Simulation summary

reaction Ni(iPr-amd)2* → Ni(CH3CH(CH3)NC(CH3)NC(CH3)CH3)(iPr-amd)* + H* on Al-terminated Ni2Al3(10-11), iPr-amd: N,N'-diisopropylacetamidinate by r2SCAN+rVV10//rev-vdW-DF2 (remark: the same calculation in rev-vdW-DF2 missed its lab check; the barrier may be far too high, as the path may not begin at the reactant's lowest pose) => activation barrier relative to the adsorbed reactant 1.63 eV, transition-state energy referenced to the vapor-phase reactant -3.62 eV
product complex of the gas-phase ligand exchange Cu(acac)2 + Al(C2H5)3 → Cu(C2H5)(acac) + Al(C2H5)2(acac), doublet; acac: acetylacetonate by ωB97X-D3(BJ) => entropy difference ΔS vs. free reactants (298 K, 1 bar) -186.1 J/(mol K), Hirshfeld group charge Q of the atoms originating from the first reactant 0.19 e, net spin population (α − β) on the first reactant moiety 0.72
O at an interstitial site in amorphous Ga-Zn oxide (Ga:Zn = 1:1 at. ratio), averaged over sites by DD-PBE0 + transition-state theory with r2SCAN prefactors (remark: a learned potential made the glass; not checked against measurements; it may sooner change its charge at most sites; a lower hop is often missed) => log₁₀(k/s⁻¹) for lowest-barrier transfer of the O–O bond to a new O pair, q = 0, 100 °C -7.4, log₁₀(k/s⁻¹) for lowest-barrier transfer of the O–O bond to a new O pair, q = 0, 250 °C -1.5, log₁₀(k/s⁻¹) for lowest-barrier transfer of the O–O bond to a new O pair, q = 0, 400 °C 1.7
AlSb (F-43m, No. 216), vacant Sb site at the Sb-core 30° Shockley partial dislocation, Burgers vector 1/6⟨112⟩, line along ⟨110⟩, glide plane (111), core structure: glide set, with its core atoms paired along the line, one defect per 17.5 Å of line by DFT-r2SCAN (remark: this method missed its lab check in Si) => defect–dislocation binding energy for q = 0, positive for attraction 1.41 eV
HNMe2 adsorbed on chlorinated α-Al2O3(0001), with 5.1 terminal Cl and 5.1 bridging OH per nm², coverage 0.73 per nm², reacted: C2H8N (with H from the surface, unbound) by ωB97M-V//r2SCAN+rVV10 (remark: not checked against measurements; other products may be lower) => energy of reactive adsorption from the gas phase, negative for exothermic adsorption -2.12 eV
aqueous Ga-As scission with HCl as the etching species (Ga(OH)<sub>2</sub>(H<sub>2</sub>O)-AsH<sub>2</sub> cluster for GaAs), direct mechanism without adduct formation, not the lowest-energy route found, 3 extra explicit waters, 1 mol L⁻¹ pre-associated etchant by ωB97M-V/C-PCM//B3LYP-D4 (remark: this method missed its lab check; the metal has fewer neighbors than in many solids, so may react far more easily than its film; the metal may hold too few waters; ωB97M-V's barriers on metals are below measured ones) => overall free-energy barrier ΔG‡ (25 °C, largest climb from the reactants or any earlier minimum) 103.7 kJ/mol
monoclinic HfO<sub>2</sub>, Li<sub>i</sub>-V<sub>Hf</sub>, charge -1, atom: O with 1 O at 1.49 Å, 1 Li at 2.09 Å and 1 Hf at 2.15 Å, 2.1 Å from the defect by DFT-r2SCAN => net Bader charge on O in the ground state -0.71 e, shift in the QTAIM atomic charge of O from its value in the defect-free crystal 0.58 e
solid Li2(diglyme)(hfac)2(H2O), molecular crystal, space group P-1, 2 formula units per primitive cell, an ordered model of a disordered crystal by r2SCAN+rVV10//rev-vdW-DF2 (remark: the same calculation in rev-vdW-DF2 missed its lab check on differences between like compounds) => ΔH<sub>sub</sub>(298 K) 192.2 kJ/mol
bare Ag(111), band of the umbrella of CH3 bonded to N (mixed with the antisymmetric deformation of CH3 bonded to Si; 2 modes per cell) at the reacting site after the step SiMe3(NMe2) → SiMe3* + NMe2*, 1.2 nm² cell by r2SCAN+rVV10 (remark: such values missed their lab check in r2SCAN+rVV10; the product may have lower forms) => harmonic band position averaged over modes with intensities as weights 1431 cm-1, harmonic frequency of the deuterated isotopologue (D replacing H) 1097 cm-1
sinoite (Si<sub>2</sub>N<sub>2</sub>O), Ni<sub>Si</sub> defect, charge 0, spin 2, about C1 symmetry, nucleus: O with 1 Si at 1.60 Å and 1 Ni at 1.77 Å, 1.77 Å from the atom with the most spin by r2SCAN on HSE06 geometries (remark: in a test radical the isotropic part was over 25% off the all-electron value) => ¹⁷O isotropic hyperfine coupling constant -21.9 MHz, ¹⁷O dipolar hyperfine coupling T (A∥ = a<sub>iso</sub> + 2T) -4.29 MHz
wurtzite AlN alloyed with Y at 25% of cation sites, where Y-containing and Y-free basal cation planes alternate, zero stress, Al<sub>36</sub>Y<sub>12</sub>N<sub>48</sub> supercell, lowest-energy unconstrained polarization switching path found for 48 formula units by r2SCAN+rVV10 => transition-state volume per cation 24.53 Å^3, c/a (TS) 1.618, calculated E<sub>gap</sub> (at the transition state) 3.0 eV
β-Si<sub>3</sub>N<sub>4</sub>(0001) with surface group densities of 6.0 nm⁻² for OH and 6.0 nm⁻² for NH, etch step (*N)2(*NH)Si(OH) + HF(g) → (*N)2(*NH)SiF + H2O(g) (HF replacing OH), periodic slab with a lateral area of 1.50 nm² by RPBE//r2SCAN+rVV10 (remark: not checked against measurements; the surface is metastable, as it has a lower form) => adsorption energy of the pre-reaction complex (negative if exothermic) -0.26 eV, reaction energy ΔE<sub>r</sub> (free reactants → free products) -0.41 eV
Si(110) with an on-top H monolayer (one per top Si) plus an additional 2.4 HF per nm², recoil ejection of SiF3 from the surface, COM kick to SiF<sub>3</sub> along the outward normal, 1 Si-Si bond to slab, group's Si at depth 0.95 Å from topmost atom, A<sub>cell</sub> = 1.25 nm², T = 0 K by r2SCAN molecular dynamics (remark: not checked against measurements) => estimated final outward KE of escaped SiF<sub>3</sub> following a recoil of 5.433 eV 0.57 eV, estimated final outward KE of escaped SiF<sub>3</sub> following a recoil of 5.796 eV 1.16 eV
alpha-quartz SiO2 (P3221), S on O's site next to interstitial Li, net spin 0 μB at charge +1 and 1 μB at charge 0 by DFT-HSE06 (remark: a lower electronic state was found; one charge is never the lowest (negative U); the pair isn't bound at some charges; one vibration describes it poorly; from an extrapolated curve; such values missed their lab check) => S (q = 0, from the q = +1 geometry) 81
an extra N atom in amorphous Ti35Al15N50, in one cell, at the highest saddle of the easiest endless path, with nearby atoms Al 1.87, Ti 1.91, Ti 1.91, Ti 2.19 Å away by DFT-r2SCAN (remark: a learned potential made the glass) => Bader charge on N -1.67 e, approx. partial volume V_N 9.3 Å^3, ΔM<sub>tot</sub> upon adding one N atom -1.63 μ_B, Δr<sub>max</sub> over all host atoms (found for N) 0.96 Å
additional tin atom in an amorphous Si-rich SiN:H matrix with 13 atomic percent hydrogen, midgap Fermi level by DFT-r2SCAN (remark: not checked against measurements; the glass is a bond-switching model; no lower charge was tried) => preferred charge state 0.00 e
RhAl (Pm-3m, No. 221), antimony diffusion via vacancies, starting from an Sb_Rh–V_Rh pair, whose minimum-energy arrangement puts Sb on the Al sublattice by DFT-r2SCAN => Bader atomic charge of antimony in the transition-state configuration -1.00 e, m_Sb at the TS 0 μ_B, relaxation volume at the saddle point 16.2 Å^3, nearest antimony-aluminum distance at the transition state 2.67 Å, nearest antimony-rhodium distance at the transition state 2.80 Å
a-InGaZnO (In:Ga:Zn = 1:1:4), O atom (bonded to 1 In, 2 Ga and 1 Zn; 3.44 Å from the defect) at interstitial H (charge +1; as a hydroxyl; nearest metals Zn at 2.4 Å, Ga at 2.4 Å, Zn at 2.6 Å, In at 2.7 Å and Ga at 2.8 Å) by HSE06 on r2SCAN geometries (remark: such values missed their lab check; a learned potential made the glass; includes a lasting rearrangement of the glass) => C_Q (e²qQ/h) of ¹⁷O 2.18 MHz
cubic Y<sub>2</sub>O<sub>3</sub> (Ia-3, No. 206), Zr<sub>Y</sub>-Si<sub>Y</sub>, charge +1, spin 1/2, on the Y site with 6 O at a mean 2.28 Å and the Y site with 6 O at a mean 2.28 Å, about C1 symmetry, nucleus: O with 1 Zr at 2.14 Å and 3 Y at 2.29 to 2.36 Å, 2.14 Å from the atom with the most spin by DFT-HSE06 (remark: this charge is never the stable one) => ¹⁷O HFC principal value A<sub>ii</sub> (lowest in magnitude) -6.89 MHz, intermediate-magnitude principal value of the ¹⁷O hyperfine tensor -7.02 MHz, ¹⁷O principal hyperfine coupling constant (largest in magnitude) -14.8 MHz, core spin-polarisation contribution to A<sub>iso</sub>(¹⁷O) 1.40 MHz
RuAl (Pm-3m, No. 221), Sc<sub>Ru</sub> defect by DFT-r2SCAN => Bader charge on Sc 1.42 e, magnetic moment on the Sc atom 0 μ_B, relaxation volume 9.0 Å^3, d<sub>min</sub>(Sc-Al) 2.77 Å, d<sub>min</sub>(Sc-Ru) 2.88 Å
HfZrO<sub>4</sub> (Pc, No. 7), La<sub>Zr</sub>-La<sub>Zr</sub>, polar orthorhombic phase, Hf and Zr in alternate (001) planes, charge -1, spin 1/2, about C1 symmetry, nucleus: O with 1 O at 2.06 Å, 2 Hf at 2.17 to 2.36 Å and 2 Zr at 2.23 to 2.27 Å, 2.06 Å from the atom with the most spin by r2SCAN on HSE06 geometries (remark: this charge is never the stable one) => ¹⁷O quadrupole coupling constant -5.87 MHz, spin density integrated over the atom's Voronoi cell 0.385 electrons
a-GaZnO (Ga:Zn = 5:1), O atom (bonded to 2 Ga and 1 Zn at 1.87 to 1.96 Å), no defects, quench #8 by LAK on r2SCAN geometries (remark: such values missed their lab check; a learned potential made the glass) => C_Q (e²qQ/h) of ¹⁷O 5.53 MHz
an extra Ir atom in amorphous LaAlO3, mean over cells' lowest sites by DD-PBE0 on r2SCAN geometries (remark: not checked against measurements; a learned potential made the glass) => (3+/2+) triple donor level above the valence band 2.50 eV, (2+/+) double donor level above the valence band 3.07 eV, (+/−) transition level above the valence band 3.91 eV
Mo(110)/wz-Al<sub>0.67</sub>Sc<sub>0.33</sub>N(0001)/Mo(110) heterostructure under short-circuit conditions, 8 cation planes thick, ordered alloy with zigzag chains of the rarer cation, bcc Mo strained to fit the film, abrupt single-domain model, with Ru in place of the metal of the electrode's first plane at its top interface, polarized away from the top interface by TASK on r2SCAN+rVV10 geometries (remark: the same calculation in HSE06 missed its lab check; an electrode reconstructed) => electron injection barrier at the electrode from which the polarization points away 2.00 eV, conduction-band offset from the electrode Fermi level (P toward the interface) 1.72 eV, hole injection barrier at the electrode from which the polarization points away 1.90 eV, E<sub>F</sub> − E<sub>V</sub> at the interface that the polarisation points towards 2.17 eV
GaP, Cl<sub>P</sub> defect, q = 0 by DFT-r2SCAN => Bader atomic charge at a single Ga site (distance to defect centre: 4.3 Å) 0.79 e, average Bader charge of 2 P atoms 4.6 Å from the defect center -0.80 e
zinc-blende CdTe (F-43m), In on Cd's site next to a vacancy of Te, charge +1, atom: In with 3 Te at 3.11 Å, part of the defect by DFT-r2SCAN => net Bader charge on In in the ground state 0.43 e
Ir (Fm-3m, No. 225), rhenium replacing iridium at the pure edge (1/2)⟨110⟩ dislocation, dislocation with b = 1/2⟨110⟩ lying along ⟨112⟩ in the (111) slip plane, defect–image distance 9.4 Å along the line by RPBE on PBEsol geometries (remark: the same calculation in r2SCAN missed its lab check in other metals) => defect–dislocation binding energy, positive for attraction 0.19 eV
Ta diffusion along the (20-21)[1-210] symmetric tilt grain boundary in hcp Ru by DFT-PBEsol (remark: the same calculation in r2SCAN missed its lab check) => segregation energy from the Ru lattice interior, most stable bulk site as reference (negative = stable segregation) -0.57 eV
NH<sub>3</sub>-promoted hydrolysis of the Si-O linkage of Si(OH)<sub>3</sub>-OH in water, 1 M etchant, 3 more waters treated explicitly, associative channel by PBE0-D3(BJ)/SMD//B3LYP-D4 (remark: this method missed its lab check) => overall free-energy barrier ΔG‡ (25 °C, largest climb from the reactants or any earlier minimum) 64.4 kJ/mol, log10(k<sub>Eyring</sub>/s⁻¹) per bond at 25 °C with 1 mol/L etchant 1.5
Ruddlesden-Popper Sr<sub>4</sub>Ti<sub>3</sub>O<sub>10</sub> with 4 Sr replaced by Ba per 2 formula units, lowest-energy arrangement found, stress-free, space group I4/mmm, axes of the ideal Ruddlesden-Popper cell with a ≤ b by DFT (LDA) (remark: the same calculation in r2SCAN+rVV10 missed its lab check; functionals disagree on whether it's polar) => soft-mode frequency ω<sub>s</sub> in the a direction 52 cm-1, b-axis soft-mode frequency 52 cm-1, c-axis soft-mode frequency 138 cm-1, soft-mode dielectric strength normalised to the sum over all polar phonons (E ∥ a) 0.86, relative weight of the soft mode in the phonon part of the permittivity (E ∥ b) 0.86, proportion of the ionic dielectric response along c arising from the soft phonon 0.11
bare Ta(110) surface, ordered monolayer of the alcohol C18H38O (R-OH → RO* + ½ H2, R = octadecyl), 4.35 molecules/nm², 1 per cell by r2SCAN+rVV10 on rev-vdW-DF2 geometries (remark: not checked against measurements) => reaction energy per molecule relative to the uncoated surface and gas-phase molecules (negative = favorable) -3.77 eV, bare-substrate work function 5.00 eV
GeTe (R3m), polar rhombohedral structure, in uniaxial strain normal to (0001), lateral lattice held by DFT-r2SCAN => small-strain longitudinal modulus 30 GPa